* Ta4C2SbAs [P-6m2]: DFT (r2SCAN) calculated Eg (with SOC) 0.00 eV
* VW4Al [C2/m]: DFT (r2SCAN) calculated Eg (with SOC) 0.00 eV